Computed values

Task: estimate the r2SCAN+U result for SrCrTeO6 (C2).
Answer: average volume per atom 13.6 A^3/atom